Simulation summary

Compound  Space group  Case  Functional  Remark  Result
trigonal calcium beryllium phosphide CaBe₂P₂  P3̄m1  (101̄1)-oriented surface  the study of adsorption in HSE06+D4 (starting from r2SCAN's structures)  -  adsorption energy of oxygen from HSE06 with the D4 dispersion correction -0.03 eV; adsorption energy of sulfur from HSE06 with the D4 dispersion correction -0.70 eV; HSE06-D4 adsorption energy of O relative to that of S 0.666 eV
tetragonal Ca₆Pd₅ intermetallic  I4/mmm  (0 0 1)-oriented surface  the study of adsorption in HSE06+D4 (starting from r2SCAN's structures)  -  adsorption energy of oxygen from HSE06 with the D4 dispersion correction -1.46 eV; ΔE_ads(OH) at the HSE06-D4 level -2.01 eV; E_ads(O) − E_ads(OH) (HSE06+D4) 0.55 eV
orthorhombic yttrium tungsten boride YWB₄  Pbam  (2 1 1)-oriented surface  the study of adsorption in HSE06+D4 (starting from r2SCAN's structures)  -  adsorption energy of oxygen from HSE06 with the D4 dispersion correction -2.38 eV; adsorption energy of sulfur from HSE06 with the D4 dispersion correction -3.01 eV; HSE06-D4 adsorption energy of O relative to that of S 0.632 eV
orthorhombic La₃Ga₄ intermetallic  Immm  (1 1 2)-oriented surface  the study of adsorption in HSE06+D4 (starting from r2SCAN's structures)  -  adsorption energy of oxygen from HSE06 with the D4 dispersion correction -2.15 eV
Zr2Nb2C3  C2/m  (31-1) surface  the study of adsorption in HSE06+D4 (starting from r2SCAN's structures)  -  adsorption energy of oxygen from HSE06 with the D4 dispersion correction -2.40 eV
orthorhombic MgSiN2  Pna21  (100) surface  the study of adsorption in HSE06+D4 (starting from r2SCAN's structures)  -  adsorption energy of oxygen from HSE06 with the D4 dispersion correction 1.40 eV; adsorption energy of sulfur from HSE06 with the D4 dispersion correction -0.67 eV; HSE06-D4 adsorption energy of O relative to that of S 2.073 eV
rhombohedral HgIn₄P₄S  R3m  (112̄0)-oriented surface  the study of adsorption in HSE06+D4 (starting from r2SCAN's structures)  -  adsorption energy of oxygen from HSE06 with the D4 dispersion correction 0.93 eV; adsorption energy of sulfur from HSE06 with the D4 dispersion correction -0.07 eV; HSE06-D4 adsorption energy of O relative to that of S 1.009 eV
InSb2Se3  C2/m  (10-1) surface  the study of adsorption in HSE06+D4 (starting from r2SCAN+rVV10's structures)  -  adsorption energy of oxygen from HSE06 with the D4 dispersion correction 0.85 eV
orthorhombic zirconium aluminum nitride Zr₄AlN₂  Cmcm  (1 3 0)-oriented surface  the study of adsorption in HSE06+D4 (starting from r2SCAN's structures)  -  adsorption energy of oxygen from HSE06 with the D4 dispersion correction -3.06 eV
orthorhombic barium copper telluride BaCu₂Te₂  Pnma  (0 0 1)-oriented surface  the study of adsorption in HSE06+D4 (starting from r2SCAN+rVV10's structures)  at this coverage  adsorption energy of oxygen from HSE06 with the D4 dispersion correction 1.34 eV; adsorption energy of sulfur from HSE06 with the D4 dispersion correction 0.26 eV; HSE06-D4 adsorption energy of O relative to that of S 1.071 eV
wurtz-kesterite Ag₂ZnSiS₄  -  (0 1 0)-oriented surface  the study of adsorption in HSE06+D4 (starting from r2SCAN's structures)  -  adsorption energy of oxygen from HSE06 with the D4 dispersion correction 1.71 eV; adsorption energy of sulfur from HSE06 with the D4 dispersion correction 0.86 eV; HSE06-D4 adsorption energy of O relative to that of S 0.852 eV
orthorhombic MgB₄ (magnesium tetraboride)  Pnma  (2 1 0)-oriented surface  the study of adsorption in HSE06+D4 (starting from r2SCAN's structures)  -  adsorption energy of oxygen from HSE06 with the D4 dispersion correction -2.02 eV; adsorption energy of sulfur from HSE06 with the D4 dispersion correction -1.94 eV; HSE06-D4 adsorption energy of O relative to that of S -0.081 eV
rhombohedral CdAlSbS  R3m  (112̄0)-oriented surface  the study of adsorption in HSE06+D4 (starting from r2SCAN+rVV10's structures)  -  adsorption energy of oxygen from HSE06 with the D4 dispersion correction -0.19 eV; adsorption energy of sulfur from HSE06 with the D4 dispersion correction -0.50 eV; HSE06-D4 adsorption energy of O relative to that of S 0.306 eV
Sc2PdGe  P21/m  (100) surface  the study of adsorption in HSE06+D4 (starting from r2SCAN's structures)  -  adsorption energy of oxygen from HSE06 with the D4 dispersion correction -2.18 eV
tetragonal scandium selenide Sc₁₀Se₁₉  P4₂/n  (1 1 1)-oriented surface  the study of adsorption in HSE06+D4 (starting from r2SCAN+rVV10's structures)  -  adsorption energy of oxygen from HSE06 with the D4 dispersion correction 0.05 eV; adsorption energy of sulfur from HSE06 with the D4 dispersion correction -0.11 eV; HSE06-D4 adsorption energy of O relative to that of S 0.162 eV
orthorhombic titanium vanadium carbide Ti₃VC₄  Cmmm  (2 0 1)-oriented surface  the study of adsorption in HSE06+D4 (starting from r2SCAN's structures)  -  adsorption energy of oxygen from HSE06 with the D4 dispersion correction 0.24 eV
orthorhombic magnesium cadmium selenide MgCd₂Se₃  Imm2  (0 1 0)-oriented surface  the study of adsorption in HSE06+D4 (starting from r2SCAN+rVV10's structures)  -  adsorption energy of oxygen from HSE06 with the D4 dispersion correction 2.15 eV; adsorption energy of sulfur from HSE06 with the D4 dispersion correction 0.89 eV; HSE06-D4 adsorption energy of O relative to that of S 1.258 eV
monoclinic bismuth scandium selenide BiScSe₃  P2₁/m  (1 0 1̄)-oriented surface  the study of adsorption in HSE06+D4 (starting from r2SCAN+rVV10's structures)  -  adsorption energy of oxygen from HSE06 with the D4 dispersion correction 1.33 eV; adsorption energy of sulfur from HSE06 with the D4 dispersion correction 0.43 eV; HSE06-D4 adsorption energy of O relative to that of S 0.892 eV
cubic ordered Hg₀.₇₅Cd₀.₂₅Te  P4̄3m  (1 1 0)-oriented surface  the study of adsorption in HSE06+D4 (starting from r2SCAN+rVV10's structures)  -  adsorption energy of oxygen from HSE06 with the D4 dispersion correction 2.24 eV
tetragonal Be₂SnSiP₄  I4̄  (1 0 0)-oriented surface  the study of adsorption in HSE06+D4 (starting from r2SCAN's structures)  -  adsorption energy of oxygen from HSE06 with the D4 dispersion correction -1.29 eV; adsorption energy of sulfur from HSE06 with the D4 dispersion correction -1.89 eV; HSE06-D4 adsorption energy of O relative to that of S 0.601 eV
rocksalt vanadium carbide  Fm3̄m  (1 0 0)-oriented surface, slab: large  the study of adsorption in HSE06+D4 (starting from r2SCAN's structures)  -  adsorption energy of oxygen from HSE06 with the D4 dispersion correction 0.66 eV
orthorhombic niobium cobalt silicide NbCoSi  Pnma  (2 1 0)-oriented surface  the study of adsorption in HSE06+D4 (starting from r2SCAN's structures)  -  adsorption energy of oxygen from HSE06 with the D4 dispersion correction -1.36 eV
AgCdGaTe3  C2221  (310) surface  the study of adsorption in HSE06+D4 (starting from r2SCAN+rVV10's structures)  -  adsorption energy of oxygen from HSE06 with the D4 dispersion correction 1.58 eV; adsorption energy of sulfur from HSE06 with the D4 dispersion correction 0.38 eV; HSE06-D4 adsorption energy of O relative to that of S 1.20 eV
orthorhombic Sc₂GeP  Cmcm  (1 1 1)-oriented surface  the study of adsorption in HSE06+D4 (starting from r2SCAN's structures)  -  adsorption energy of oxygen from HSE06 with the D4 dispersion correction -1.21 eV; adsorption energy of sulfur from HSE06 with the D4 dispersion correction -2.01 eV; HSE06-D4 adsorption energy of O relative to that of S 0.803 eV
orthorhombic Mg₂CdTeSe₂  Cmc2₁  (1 1 0)-oriented surface  the study of adsorption in HSE06+D4 (starting from r2SCAN+rVV10's structures)  -  adsorption energy of oxygen from HSE06 with the D4 dispersion correction 1.01 eV; adsorption energy of sulfur from HSE06 with the D4 dispersion correction 0.27 eV; HSE06-D4 adsorption energy of O relative to that of S 0.742 eV
orthorhombic CaIrGa intermetallic  Pnma  (1 0 1)-oriented surface  the study of adsorption in HSE06+D4 (starting from r2SCAN's structures)  -  adsorption energy of oxygen from HSE06 with the D4 dispersion correction -0.78 eV; adsorption energy of carbon from HSE06 with the D4 dispersion correction 2.15 eV; HSE06-D4 adsorption energy of C relative to that of O 2.93 eV
chalcopyrite BeGeP₂  -  (1 1 0)-oriented surface  the study of adsorption in HSE06+D4 (starting from r2SCAN's structures)  -  adsorption energy of oxygen from HSE06 with the D4 dispersion correction -0.16 eV; adsorption energy of sulfur from HSE06 with the D4 dispersion correction -0.44 eV; HSE06-D4 adsorption energy of O relative to that of S 0.282 eV
tetragonal titanium niobium germanide Ti₂NbGe₂  P4/mbm  (2 2 1)-oriented surface  the study of adsorption in HSE06+D4 (starting from r2SCAN's structures)  -  adsorption energy of oxygen from HSE06 with the D4 dispersion correction -2.904 eV
tetragonal zirconium vanadium silicide ZrVSi  P4/nmm  (0 0 1)-oriented surface, slab: large  the study of adsorption in HSE06+D4 (starting from r2SCAN's structures)  -  adsorption energy of oxygen from HSE06 with the D4 dispersion correction -1.787 eV
monoclinic tantalum sulfide Ta₂S₃  P2₁/m  (1 0 1̄)-oriented surface  the study of adsorption in HSE06+D4 (starting from r2SCAN's structures)  -  adsorption energy of oxygen from HSE06 with the D4 dispersion correction 0.23 eV
rhombohedral ordered Hf₀.₅Ti₀.₅N  R3̄m  (101̄4)-oriented surface  the study of adsorption in HSE06+D4 (starting from r2SCAN's structures)  -  adsorption energy of oxygen from HSE06 with the D4 dispersion correction -1.07 eV
SrBe2P2  I4/mmm  (103) surface  the study of adsorption in HSE06+D4 (starting from r2SCAN's structures)  -  adsorption energy of oxygen from HSE06 with the D4 dispersion correction -0.11 eV; adsorption energy of sulfur from HSE06 with the D4 dispersion correction -0.75 eV; HSE06-D4 adsorption energy of O relative to that of S 0.644 eV